First-principles data

As measured, Ni (Fm-3m) has an activation energy of diffusion of 56 kcal/mol (for Mg, below 1 at% Mg). We ran r2SCAN on vacancy-mediated magnesium diffusion on the nickel sublattice in Ni and found that its 3D migration barrier is 1.31 eV, its highest saddle-point energy for solute jumps is 0.45 eV, its activation energy of diffusion is 2.66 eV, its vacancy formation energy (VFE) is 1.52 eV and its vacancy–solute binding energy (positive values indicate attraction) is 0.17 eV.

We ran CCSD(T) embedded in RPA+ on S_i migration in N4Si3 (β-phase, doubly negative) (remark: this method missed its lab check) and found that its ΔEm ([0 0 1] direction) is 0.07 eV.

We ran r2SCAN on Ge_i migration in O2Zr (monoclinic, net charge 0) (remark: this method missed its lab check) and found that its (1 0 0) in-plane migration barrier is 2.63 eV.

When N migration by the interstitial mechanism in ZnTe (F-43m) (zinc-blende, charge -1) is calculated with HSE06 (remark: The final single points moved r2SCAN's barrier by +0.13 eV, so it depends on the k-points, or on which electronic state a run finds), the 3D migration barrier is 0.92 eV.